L12 TiIr3 (Pm-3m) by PBEsol → cell length a 3.8331 Å; vs observed: a = 3.847 Å (L1_2)
rutile TiO2 with 2 Ga for Ti and 2 Ta for Ti in 8 formula units, lowest arrangement found, stress-free, space group Imm2, the ideal rutile cell's axes a ≤ b by LDA (remark: not checked against measurements) → a-axis length 4.591 Å, cell parameter along the b axis 4.591 Å, unit-cell edge length c 2.958 Å, volume per formula unit 31.17 Å³, maximum absolute deviation of the lattice angles α, β, γ from 90° 0.3 °
Hf0.5Zr0.5O2 (polar orthorhombic Pca2₁) doped with Gd on 6.25% of the cation sublattice and charge-balanced by vacancies on 1.56% of O sites, film orientation (111), -3% biaxial strain, Hf15Zr15Gd2O63 simulation cell, one quasi-random structure by r2SCAN+rVV10 (remark: not checked against measurements) → cell length a 5.194 Å, unit-cell edge b 5.013 Å, cell parameter c 5.064 Å
wurtzite-structure GaN with 16.7% of its cation sites occupied by La, film orientation (0001), -1% biaxial strain, Ga40La8N48 simulation cell, one quasi-random structure by r2SCAN+rVV10 (remark: not checked against measurements) → cell length a 3.280 Å, cell parameter c 5.370 Å
HfO2:Ti (Pca2₁, Ti on 6.25% of cation sites), film orientation (001), +2% biaxial strain, Hf30Ti2O64 simulation cell, one quasi-random structure by r2SCAN+rVV10 (remark: not checked against measurements) → cell length a 5.326 Å, unit-cell edge b 5.098 Å, cell parameter c 4.983 Å
ZnO:Se (wurtzite, 2.08% of anion sites substituted), σ = 0, Zn48O47Se supercell by PBEsol (remark: not checked against measurements) → cell length a 3.243 Å, cell parameter c 5.238 Å
wurtzite GaN co-doped with Mg (8.33% of cation sites) and Ge (8.33% of cation sites), fully relaxed, single Ga40Mg4Ge4N48 SQS by HSE06 (remark: not checked against measurements) → cell length a 3.193 Å, cell parameter c 5.186 Å
HfO2 (polar orthorhombic Pca2₁) doped with Y on 6.25% of the cation sublattice and charge-balanced by vacancies on 1.56% of O sites, film orientation (111), +3% biaxial strain, Hf30Y2O63 simulation cell, one quasi-random structure by r2SCAN (remark: not checked against measurements) → cell length a 5.331 Å, unit-cell edge b 5.119 Å, cell parameter c 5.129 Å